First-principles data

* MoN [No. 62], phosphorus interstitial, P on the N site with the host atom pushed off it, p(PH3) = p(H2) = 1 bar, assuming no compound formation: PBEsol on rescaled r2SCAN geometries (remark: not checked against measurements; the defect's cell may have distorted, which slightly raises its energy; the small cell strains the interstitial, raising its energy) log10 of the phosphorus solubility (atoms per host atom) at 100 °C -60.4, log10 of the phosphorus solubility (atoms per host atom) at 400 °C -33.3, log10 of the phosphorus solubility (atoms per host atom) at 800 °C -20.6